DFT results

crystal & symmetry & theory & atomic volume [Å^3/atom] \\
\hline
monoclinic MgNi5As4 & No. 5 & r²SCAN+rVV10 & 14.0 \\